First-principles data

HSE06 hybrid DFT gives Re on Ga's site in Ga3AlP4 in P-43m (an ordered alloy) a d$_{min}$(Re–P), q = -1 of 2.30 angstrom and a Re displacement from the ideal lattice site, charge state -1 of 0.10 angstrom.